| Formula | Space group | Case | Functional | Remark | Result |
|---|---|---|---|---|---|
| alpha-Al<sub>2</sub>O<sub>3</sub> | - | migration of the In interstitial, path: the lowest for long-range travel, charge +3 | r²SCAN | not checked against measurements | activation barrier for hopping 3.53 eV; migration volume (positive if pressure raises the barrier) 6.6 Å3; slope of migration energy vs. tensile biaxial strain in the (001) plane 244 meV/%; lowest (signed) strain coefficient of the migration energy among orientations, under uniaxial tension along [100] 60 meV/%; highest change in migration barrier per unit tensile strain over all orientations, uniaxial stress along [100] 116 meV/% |
| TiC | Fm-3m | migration of the Mg interstitial | PBEsol on r2SCAN geometries | not checked against measurements | migration barrier in all three dimensions 2.69 eV; dissolution energy of Mg at the rate-limiting saddle point (reference: bulk magnesium) 9.80 eV; energy of the true interstitial relative to the lowest-energy configuration, in which it occupies a host site 1.51 eV; diffusion barrier between interstitial sites, excluding paths that rest on a host atom's site 1.18 eV |
| Ta | Im-3m | vacancy-mediated migration of Ni, on Ta's site, paired with a vacancy of Ta | optB86b-vdW on r2SCAN geometries | not checked against measurements | migration barrier in all three dimensions 1.32 eV; peak energy of the highest impurity–vacancy exchange step, measured from the most strongly bound impurity–vacancy pair 1.32 eV; impurity–vacancy binding energy (positive if attractive) 0.39 eV |
| CaSi | Cmcm | Ca_Si-V_Si pair | GGA-PBEsol | the same calculation in r2SCAN missed its lab check on diffusion in compounds; a lower path may exist | migration barrier along the a axis 2.89 eV; sum of defect formation energy and migration barrier along a, stoichiometric crystal at 300 °C 6.76 eV; migration barrier along b 3.13 eV; activation energy for diffusion along b (formation + migration), stoichiometric crystal at 300 °C 7.00 eV |